First-principles data

Al vacancy near the interface of Si$_3$N$_4$ on the polar faces of Al$_{0.25}$Ga$_{0.75}$N, 1.4 Å into the Al0.25Ga0.75N from interface 2, the N face, (000-1), of Al0.25Ga0.75N against Si3N4, at a site bonded to 4 N, Fermi level at the VBM of Al0.25Ga0.75N, against fcc Al; HSE (remark: one site in one model; includes a wider rearrangement of the stack; a broken-symmetry spin state; a hybrid's energy for a metal is a doubtful reference; not checked against measurements); E$_{form}$(q = 0) 8.46 eV
Si atom adsorbed on the Rh(100) surface; optB88-vdW//rev-vdW-DF2 (remark: the same calculation in rev-vdW-DF2 missed its lab check); energy of formation from SiH$_4$(g) and H$_2$(g) -2.12 eV
single H₂O (molecular or dissociated into 2 OH) in a-InGaO (In:Ga = 2:1), mean over sites next to voids, E$_F$ = E$_{CBM}$, referenced to gas-phase water; r²SCAN (remark: a learned potential made the glass; not checked against measurements, and a related check on crystals missed; without dispersion); ΔE$_f$, charge 0, two hydroxyls -1.17 eV; E$_f$ at q = 0, intact molecule -0.58 eV
interstitial O in amorphous In-Ga-Zn-O with an In:Ga:Zn atomic ratio of 1:3:6, at a site where it sits at charge 0 as a peroxide ion, one O bonded to Zn at 1.92, 1.95 and 2.24 Å, the other O to Zn at 1.98 and 2.10 Å, E$_F$ at the CBM, referenced to ½O$_2$; DD-PBE0 (remark: a learned potential made the glass; not checked against measurements, and a related check on crystals missed; one site in one model; includes a lasting rearrangement of the glass); E$_{form}$, charge state -2 -2.58 eV
CCN on the (111) surface of platinum; r2SCAN+rVV10//rev-vdW-DF2 (remark: the same calculation in rev-vdW-DF2 missed its lab check); E$_{form}$ (ref. CH$_4$(g), NH$_3$(g), H$_2$(g)) 4.17 eV
SiHI$_2$ on nickel-terminated δ-Ni$_2$Si(100) (axes b < a < c) with a pre-existing CO coverage of 5.7 per nm², 1.05 nm² surface supercell; RPBE//rev-vdW-DF2 (remark: the same calculation in rev-vdW-DF2 missed its lab check on clean surfaces; the layer rearranges into a higher form than its reference, and a lower one may exist); E$_{form}$ (ref. HI(g), SiH$_4$(g), H$_2$(g)) -1.45 eV
Hf(CpH)CpCl adsorbed on Hf/N-terminated HfN(100); optB88-vdW//rev-vdW-DF2 (remark: the same calculation in rev-vdW-DF2 missed its lab check); formation energy w.r.t. Hf(s) + CH$_4$(g) + HCl(g) + H$_2$(g) 6.19 eV
Mo(C6H6) adsorbed on Mo(110) precovered with 11.4 O per nm², 1.75 nm² cell; optB88-vdW//rev-vdW-DF2 (remark: the same calculation in rev-vdW-DF2 missed its lab check on clean surfaces; the layer rearranges into a higher form than its reference, and a lower one may exist; the layer has a lower arrangement that the search missed); formation energy E$_f$ with respect to solid molybdenum and gaseous CH$_4$ and H$_2$ 5.92 eV